DFT results

compound & symmetry & theory & mean distance from the Al site to its 8 nearest neighbours [Å] \\
\hline
monoclinic W$_{4}$Nb$_{2}$TaAl & C2/m, #12 & DFT-r2SCAN & 2.794 \\